Crystal & Theory & 200 °C forward rate constant, log10(k/s⁻¹) & 300 °C forward rate constant, log10(k/s⁻¹) & 400 °C forward rate constant, log10(k/s⁻¹) & log10 of the reverse rate constant in s⁻¹ at 300 °C, per site at unit coverages \\
\hline
CH$_2$CHO(ads) → CHCHO(ads) + H(ads) on the W(110) surface & harmonic transition-state theory on RPBE//rev-vdW-DF2 & 9.2 & 9.9 & 10.4 & 4.3 \\